[DFT (r2SCAN)] Ti15MoS32 [R-3m]: highest magnetic moment on any atom = 1.05 μ_B, μ_0M_s = 0.00 T, E(lowest non-FM order) − E(FM) = -7 meV per magnetic atom
[DFT (r2SCAN)] Tm7Ta8MnC16 [P-1] (remark: 4f moments left out; the magnetic order is undecided): highest magnetic moment on any atom = 3.14 μ_B, μ_0M_s = 0.00 T, magnitude of the spin polarization at the Fermi level = 0.00 %, E(lowest non-FM order) − E(FM) = -2 meV per magnetic atom